DFT results

With r2SCAN+U+rVV10, we obtain for Cl$_6$RbSrV (No. 149) a shortest V–Cl bond length of 2.40 Å, a shortest Sr–Cl bond length of 2.87 Å and a shortest Rb–Cl bond length of 3.23 Å.
With r²SCAN, we obtain for rubidium ditungstate (Rb$_2$W$_2$O$_7$) (No. 14) a C44 of 24.7 GPa, a C55 of 59.0 GPa, a C66 of 24.4 GPa, a C15 of 4.8 GPa, a C25 of -2.5 GPa and a C35 of 0.1 GPa.
With r²SCAN, we obtain for BaFRhSb (No. 129) a calculated band gap with SOC of 0.00 eV.
With r²SCAN, we obtain for Al$_2$Sc$_3$Zn (No. 123) a Sc 3d orbital occupancy per atom of 2.0, a band center ε_3d − E$_F$ of occupied Sc states of -1.70 eV, a Zn 3d orbital occupancy per atom of 9.9, a band center ε_3d − E$_F$ of occupied Zn states of -7.32 eV, an Al 3p orbital occupancy per atom of 2.5 and a band center ε_3p − E$_F$ of occupied Al states of -2.52 eV.